Bi1 Br6 Y1 (R3) by PBE -> magnetic moment per atom 0.0 Bohr magnetons per atom
Cd1 Co3 N1 (Pm-3m) by r²SCAN -> maximum local moment m_max 1.25 Bohr magnetons, saturation magnetic polarisation Js 0.78 T, Fermi-level spin polarization magnitude 49 %, energy of the lowest non-ferromagnetic order relative to the ferromagnetic state 46 meV per magnetic atom